DFT results

InGaN2 (Pmn21), +2% biaxial strain in the (001) plane, other dimensions held | GFN1-xTB (tight binding) | ΔE vs. the undeformed cell: 7.466 meV atom⁻¹ | half-trace of the in-plane stress tensor (compression negative): 3.816 GPa
ordered W0.75Mo0.25O3 (Pmm2), uniaxial strain ε = -3% along [010] | HSE06 (remark: doubtful: it includes the strain energy of another functional's geometry) | ΔE vs. the undeformed cell: 5.060 meV atom⁻¹
ordered Cs0.5K0.5Fe2As2 (Cmmm), uniaxial strain ε = -2.25% along [100] | MACE-MPA-0 (machine-learned potential) | ΔE vs. the undeformed cell: 3.028 meV atom⁻¹ | uniaxial stress (+ tensile, − compressive): -2.061 GPa
CoRh (R-3m), +1.6% uniaxial deformation along [0001], cell otherwise fixed | PBEsol (remark: doubtful) | ΔE vs. the undeformed cell: 3.769 meV atom⁻¹
GaAlN2 (P3m1), +1.5% biaxial strain in the (10-10) plane, other dimensions held | LDA | ΔE vs. the undeformed cell: 7.199 meV atom⁻¹ | half-trace of the in-plane stress tensor (compression negative): 6.950 GPa
zinc-blende AlAs (F-43m), -2% uniaxial strain along [111] | PBE | ΔE vs. the undeformed cell: 3.688 meV atom⁻¹ | uniaxial stress (+ tensile, − compressive): -2.473 GPa
ordered InP0.5As0.5 (F-43m), -1.6% (001) biaxial strain | PET-OMat-S+D3(BJ) (machine-learned potential) | ΔE vs. the undeformed cell: 3.508 meV atom⁻¹ | half-trace of the in-plane stress tensor (compression negative): -1.293 GPa
ordered PbS0.25Se0.5Te0.25 (Pmm2), -3% (001) biaxial strain | GFN1-xTB (tight binding) (remark: doubtful: it relaxed to a cell whose proportions differ from the given one's by over 8%) | ΔE vs. the undeformed cell: 3.646 meV atom⁻¹ | half-trace of the in-plane stress tensor (compression negative): -0.453 GPa
Al6CoRhRu4 (P4mm), +0.75% (001) biaxial strain | PET-OMat-S (machine-learned potential) | ΔE vs. the undeformed cell: 1.490 meV atom⁻¹ | half-trace of the in-plane stress tensor (compression negative): 2.388 GPa
CaZnO2 (P-4m2), -1.5% biaxial strain in the (001) plane | MACE-MPA-0+D3(BJ) (machine-learned potential) | ΔE vs. the undeformed cell: 2.044 meV atom⁻¹ | half-trace of the in-plane stress tensor (compression negative): -1.690 GPa
Ba2TiVS6 (P-3m1), +1.5% biaxial strain in the (0001) plane | PET-OMat-S (machine-learned potential) | ΔE vs. the undeformed cell: 3.139 meV atom⁻¹ | half-trace of the in-plane stress tensor (compression negative): 1.428 GPa
3C-CGe, -1% (001) biaxial strain | PBE | ΔE vs. the undeformed cell: 2.744 meV atom⁻¹ | half-trace of the in-plane stress tensor (compression negative): -3.581 GPa
ordered Sn0.2Ge0.4Si0.4 (Cm), +1.5% (001) biaxial strain | SevenNet-0 (machine-learned potential) | ΔE vs. the undeformed cell: 2.682 meV atom⁻¹ | half-trace of the in-plane stress tensor (compression negative): 1.174 GPa
CoNi3Si8 (Pmmm), +2% biaxial strain in the (001) plane | GFN1-xTB (tight binding) | ΔE vs. the undeformed cell: 4.980 meV atom⁻¹ | half-trace of the in-plane stress tensor (compression negative): 2.545 GPa
ordered Si3.5Ge1.5C2 (Imm2), -1.2% (001) biaxial strain | PBEsol (remark: doubtful) | ΔE vs. the undeformed cell: 2.966 meV atom⁻¹
W2Mo (P-3m1), +1.5% biaxial strain in the (0001) plane | EAM (force field) | ΔE vs. the undeformed cell: 11.42 meV atom⁻¹ | half-trace of the in-plane stress tensor (compression negative): 7.586 GPa
PtSe8SnZr2, freestanding sheet, uniaxial Δa/a_0 = -0.8%, with a the shortest lattice vector | LDA | ΔE vs. the undeformed cell: 0.434 meV atom⁻¹ | uniaxial stress as force per unit width (positive for tension): -0.358 N/m
Zn7S4Se3 (R3m), -2.4% biaxial strain in the (0001) plane | optB88-vdW | ΔE vs. the undeformed cell: 9.947 meV atom⁻¹ | half-trace of the in-plane stress tensor (compression negative): -3.126 GPa
ordered Mg0.5Zn0.5O (Pmn2_1), -3% uniaxial deformation along [010], cell otherwise fixed | revPBE+D3 | ΔE vs. the undeformed cell: 5.427 meV atom⁻¹ | uniaxial stress (+ tensile, − compressive): -4.777 GPa
BaHf2O6Pb (P4/mmm), +2.25% (110) biaxial strain | MACE-MPA-0 (machine-learned potential) | ΔE vs. the undeformed cell: 13.57 meV atom⁻¹ | half-trace of the in-plane stress tensor (compression negative): 6.366 GPa
AlGa5InSb7 (R3m), +0.8% (10-10) biaxial strain | PBE | ΔE vs. the undeformed cell: 0.991 meV atom⁻¹ | half-trace of the in-plane stress tensor (compression negative): 0.702 GPa
GaInN4ScY (P2/m), uniaxial strain ε = +1.6% along [100] | PBEsol | ΔE vs. the undeformed cell: 2.406 meV atom⁻¹ | uniaxial stress (+ tensile, − compressive): 4.178 GPa
ordered W0.5Mo0.5SSe (P3m1), +1.5% (0001) biaxial strain | vdW-DF-C09 (remark: doubtful: it includes the strain energy of another functional's geometry) | ΔE vs. the undeformed cell: 2.409 meV atom⁻¹
Sr2TiSnO6 (P4/mmm), +0.5% uniaxial strain along [100] | rigid-ion Morse (force field) | ΔE vs. the undeformed cell: 0.248 meV atom⁻¹ | uniaxial stress (+ tensile, − compressive): 1.232 GPa
A15 GaMo3 (Pm-3n), uniaxial strain ε = +1.5% along [001] | PET-OMat-S (machine-learned potential) | ΔE vs. the undeformed cell: 3.306 meV atom⁻¹ | uniaxial stress (+ tensile, − compressive): 4.339 GPa
LaInO3 (R-3c), -1% uniaxial strain along [0001] | PBEsol | ΔE vs. the undeformed cell: 0.692 meV atom⁻¹ | uniaxial stress (+ tensile, − compressive): -1.553 GPa
cubic perovskite CdCsF3 (Pm-3m), uniaxial strain ε = -2% along [110] | PBE | ΔE vs. the undeformed cell: 1.428 meV atom⁻¹ | uniaxial stress (+ tensile, − compressive): -1.222 GPa
In3PSb2 (I4/mmm), uniaxial strain ε = +1.6% along [001] | PET-OMAD-S (machine-learned potential) | ΔE vs. the undeformed cell: 1.598 meV atom⁻¹ | uniaxial stress (+ tensile, − compressive): 1.170 GPa
ordered Ge0.25Si0.75O2 (C2/m), +3% (100) biaxial strain | PBE (remark: doubtful) | ΔE vs. the undeformed cell: 23.47 meV atom⁻¹
Ba3ZrTi2O9 (Cmm2), -0.8% biaxial strain in the (100) plane | PBEsol | ΔE vs. the undeformed cell: 1.760 meV atom⁻¹ | half-trace of the in-plane stress tensor (compression negative): -2.355 GPa
ordered Sn0.25Ge0.75O2 (P2), uniaxial strain ε = -2% along [001] | optB88-vdW | ΔE vs. the undeformed cell: 3.573 meV atom⁻¹ | uniaxial stress (+ tensile, − compressive): -5.610 GPa
Mg2SiGeO6 (R3), +1% biaxial strain in the (0001) plane | rigid-ion Morse (force field) | ΔE vs. the undeformed cell: 2.880 meV atom⁻¹ | half-trace of the in-plane stress tensor (compression negative): 4.733 GPa